| compound | symmetry | functional | result |
|---|---|---|---|
| Ba2PtCu intermetallic | R3m, No. 160 | DFT-r2SCAN | electrical resistivity along the a axis at 300 K 33 μΩ cm; ρ_c(300 K) 39 μΩ cm |
| ScPdZn intermetallic | Cmcm, No. 63 | DFT-r2SCAN | electrical resistivity along the a axis at 300 K 12 μΩ cm; b-axis resistivity at 300 K 23 μΩ cm; ρ_c(300 K) 22 μΩ cm |
| HfGeS | P4/nmm, No. 129 | DFT-r2SCAN | electrical resistivity along the a axis at 300 K 15 μΩ cm; ρ_c(300 K) 160 μΩ cm |
| Ca2ZrIr3 intermetallic | P6_3/mmc, No. 194 | DFT-r2SCAN | electrical resistivity along the a axis at 300 K 130 μΩ cm; ρ_c(300 K) 65 μΩ cm |
| Rh2Cu3Zn3 intermetallic | Pmmm, No. 47 | DFT-r2SCAN | electrical resistivity along the a axis at 300 K 6.5 μΩ cm; b-axis resistivity at 300 K 7.3 μΩ cm; ρ_c(300 K) 7.1 μΩ cm |
| barium palladium phosphide BaPd2P2 | P4/mmm, No. 123 | DFT-r2SCAN | electrical resistivity along the a axis at 300 K 14 μΩ cm; ρ_c(300 K) 36 μΩ cm |
| LaMg2 intermetallic | P6_3/mmc, No. 194 | DFT-r2SCAN | electrical resistivity along the a axis at 300 K 140 μΩ cm; ρ_c(300 K) 200 μΩ cm |
| magnesium manganese germanide MgMnGe | P4/nmm, No. 129 | DFT-PBEsol | electrical resistivity along the a axis at 300 K 73 μΩ cm; ρ_c(300 K) 160 μΩ cm |
| Y3Mg3PdGe2 | P-62m | DFT-r2SCAN | electrical resistivity along the a axis at 300 K 91 μΩ cm; ρ_c(300 K) 21 μΩ cm |
| lanthanum gold germanide LaAuGe | P6_3mc, No. 186 | DFT-r2SCAN | electrical resistivity along the a axis at 300 K 83 μΩ cm; ρ_c(300 K) 320 μΩ cm |
| Sc2GeAs | Cmcm, No. 63 | DFT-r2SCAN | electrical resistivity along the a axis at 300 K 52 μΩ cm; b-axis resistivity at 300 K 45 μΩ cm; ρ_c(300 K) 22 μΩ cm |
| Ti3N | P6322 | DFT-r2SCAN | electrical resistivity along the a axis at 300 K 150 μΩ cm; ρ_c(300 K) 46 μΩ cm |